First-principles data

1. SiO2 on polar-face GaN, N vacancy with added O (charge 0; spin moment 1 μB; 1.4 Å into the GaN from the interface at the Ga face (0001) of GaN; nearest its centre are O at 0.0 Å, Ga at 2.0 Å and Ga at 2.0 Å) in a stack: PBEsol on HSE06 geometries (remark: atoms' shifts narrowly missed their lab check; one small model of the interface) defect-induced Ga 2p core-level binding energy shift (initial-state approximation, single atom at 2.0 Å from the defect centre, lower-valued of 2 groups there) 0.27 eV, initial-state contribution to the defect-induced Ga 2p binding-energy shift ΔEB, averaged over 2 atoms 2.0 Å from the defect center (algebraically higher of 2 distinct shifts at that distance) 0.36 eV, change in initial-state Ga 2p binding energy caused by the defect at one atom 2.2 Å from its centre -0.21 eV, change in initial-state O 1s binding energy caused by the defect at one atom 3.0 Å from its centre 0.10 eV, change in initial-state N 1s binding energy caused by the defect at one atom 3.0 Å from its centre 0.16 eV, defect-induced N 1s core-level binding energy shift (initial-state approximation, mean of 2 atoms at 3.1 Å from the defect centre) 0.14 eV